Calculated properties

With r²SCAN, we obtain for Au$_{2}$AgMg$_{5}$ (space group Pbam) a Mg–Ag nearest-neighbor distance of 2.75 Å and a Mg–Au nearest-neighbor distance of 2.82 Å.

With r²SCAN, we obtain for Al$_{3}$Cr$_{4}$Ta$_{2}$C$_{3}$ (space group C2/c) a Cr–C nearest-neighbor distance of 1.96 Å, a Ta–C nearest-neighbor distance of 2.20 Å and an Al–Al nearest-neighbor distance of 2.56 Å.

With r²SCAN+U, we obtain for URb$_{2}$CsF$_{8}$ (space group I$\bar{4}$m2) a U–F nearest-neighbor distance of 2.20 Å, a Rb–F nearest-neighbor distance of 2.88 Å and a Cs–F nearest-neighbor distance of 2.94 Å.

With r²SCAN, we obtain for Ru$_{4}$BaB$_{4}$ (space group P4$_{2}$/n) a B–B nearest-neighbor distance of 1.81 Å, a Ru–B nearest-neighbor distance of 2.15 Å and a Ba–B nearest-neighbor distance of 3.00 Å.

With r²SCAN, we obtain for NiBaN (space group P4/mmm) a Ni–N nearest-neighbor distance of 1.74 Å and a Ba–N nearest-neighbor distance of 2.90 Å.

Calculations on Sr$_{2}$Ba$_{2}$Sb$_{2}$O (space group I4/mmm) with r²SCAN+rVV10 yield a Sr–O nearest-neighbor distance of 2.53 Å, a Ba–O nearest-neighbor distance of 3.00 Å and a Sr–Sb nearest-neighbor distance of 3.47 Å.

With r²SCAN+rVV10, we obtain for CsNpI6 (space group R-3m) a Np–I nearest-neighbor distance of 2.95 Å and a Cs–I nearest-neighbor distance of 3.96 Å.

Calculations on Sc6Zn2ON (space group Fm-3m) with r²SCAN yield a Sc–N nearest-neighbor distance of 2.17 Å, a Sc–O nearest-neighbor distance of 2.20 Å and a Sc–Zn nearest-neighbor distance of 3.09 Å.

Calculations on C$_{10}$H$_{18}$P$_{2}$Pb (space group C2/c) with r²SCAN+rVV10 yield a C–H nearest-neighbor distance of 1.09 Å, a C–C nearest-neighbor distance of 1.51 Å, a C–P nearest-neighbor distance of 1.80 Å and a Pb–C nearest-neighbor distance of 2.55 Å.

Calculations on YMg5Pd6 (space group P2/m) with r²SCAN yield a Mg–Pd nearest-neighbor distance of 2.73 Å and an Y–Pd nearest-neighbor distance of 2.84 Å.

Calculations on InRhCa (space group Pnma) with r²SCAN yield a Rh–In nearest-neighbor distance of 2.72 Å and a Ca–Rh nearest-neighbor distance of 3.09 Å.

With r²SCAN, we obtain for PdFr$_{2}$F$_{4}$ (space group P4/mmm) a Pd–F nearest-neighbor distance of 1.97 Å and a Fr–F nearest-neighbor distance of 3.16 Å.

Calculations on MoO$_{2}$Br$_{2}$ (space group Pmm2) with r²SCAN+rVV10 yield a Mo–O nearest-neighbor distance of 1.70 Å and a Mo–Br nearest-neighbor distance of 2.47 Å.

Calculations on In$_{2}$Cu$_{2}$Pt$_{4}$B (space group I4/mmm) with r²SCAN yield a Pt–B nearest-neighbor distance of 2.07 Å, a Cu–B nearest-neighbor distance of 2.14 Å and a Pt–In nearest-neighbor distance of 2.86 Å.

Calculations on CrTl$_{2}$LiCl$_{6}$ (space group P$\bar{3}$m1) with r²SCAN+U+rVV10 yield a Cr–Cl nearest-neighbor distance of 2.35 Å, a Li–Cl nearest-neighbor distance of 2.48 Å and a Tl–Cl nearest-neighbor distance of 3.36 Å.

Calculations on ZnLa$_{2}$Sr (space group P4/mmm) with r²SCAN yield a La–La nearest-neighbor distance of 3.17 Å, a La–Zn nearest-neighbor distance of 3.18 Å and a Sr–Sr nearest-neighbor distance of 3.90 Å.

Calculations on ZnPd$_{2}$IrSc$_{4}$ (space group R$\bar{3}$m) with r²SCAN yield a Sc–Ir nearest-neighbor distance of 2.77 Å, a Sc–Pd nearest-neighbor distance of 2.80 Å and a Sc–Zn nearest-neighbor distance of 2.87 Å.

Calculations on RuNi$_{8}$Se$_{8}$ (space group Fm$\bar{3}$m) with r²SCAN yield a Ni–Se nearest-neighbor distance of 2.29 Å and a Ru–Se nearest-neighbor distance of 2.49 Å.

With r²SCAN, we obtain for Ir$_{2}$V$_{3}$Nb$_{3}$ (space group R32) a Nb–V nearest-neighbor distance of 2.48 Å and a V–Ir nearest-neighbor distance of 2.74 Å.

With r²SCAN, we obtain for FeRh3Pt12 (space group P4/mmm) a Fe–Pt nearest-neighbor distance of 2.73 Å, a Pt–Pt nearest-neighbor distance of 2.73 Å and a Rh–Pt nearest-neighbor distance of 2.74 Å.

Calculations on Ag$_{2}$MgLa (space group Amm2) with r²SCAN yield an Ag–Ag nearest-neighbor distance of 2.81 Å, a Mg–Ag nearest-neighbor distance of 3.00 Å and a La–Ag nearest-neighbor distance of 3.01 Å.

Calculations on NiCo$_{2}$Ta (space group R$\bar{3}$m) with r²SCAN yield a Co–Co nearest-neighbor distance of 2.43 Å, a Co–Ni nearest-neighbor distance of 2.51 Å, a Ta–Co nearest-neighbor distance of 2.52 Å and a Ta–Ni nearest-neighbor distance of 2.57 Å.

With r²SCAN+rVV10, we obtain for Bi$_{2}$Y$_{4}$AsS (space group P2/m) an Y–As nearest-neighbor distance of 2.89 Å, an Y–S nearest-neighbor distance of 2.90 Å and an Y–Bi nearest-neighbor distance of 3.08 Å.

With r²SCAN, we obtain for ZnRu$_{10}$Nb$_{5}$B$_{4}$ (space group P4/m) a Ru–B nearest-neighbor distance of 2.12 Å, a Ru–Zn nearest-neighbor distance of 2.59 Å, a Nb–Ru nearest-neighbor distance of 2.62 Å and a Nb–B nearest-neighbor distance of 2.63 Å.